free-standing (011) slab of monoclinic (P21/c) ZrO₂ with 8 cation layers, O → 2 F substitution, 3 per 38 Å² on each side
functional: r2SCAN+rVV10
remark: not checked against measurements; the k-mesh can miss a band edge
ionization energy averaged over both surfaces: 9.76 eV
electron affinity χ (two-surface average): 5.17 eV
theoretical energy gap (counting any surface states): 4.6 eV

a free-standing (110) film of 8 cation layers cut from polar orthorhombic (Pca21) HfO2, polar axis c, at +3% biaxial strain, bare
functional: r2SCAN+rVV10
remark: not checked against measurements; the k-mesh can miss a band edge
ionization energy averaged over both surfaces: 6.14 eV
electron affinity χ (two-surface average): 1.69 eV
theoretical energy gap (counting any surface states): 4.5 eV

t-Hf₀.₅Zr₀.₅O₂ (001) slab in vacuum (P42/nmc, 4 cation layers), Miller indices referred to a 3.6 × 3.6 × 5.2 Å cell, alternating Hf and Zr planes, 2 O each replaced by 2 F per surface per 26 Å² cell
functional: HSE06 on r2SCAN+rVV10 geometries
remark: not checked against measurements; the film left that phase as it relaxed, and what it became depends on the search; the k-mesh can miss a band edge
ionization energy averaged over both surfaces: 9.43 eV
electron affinity χ (two-surface average): 3.38 eV
theoretical energy gap (counting any surface states): 6.0 eV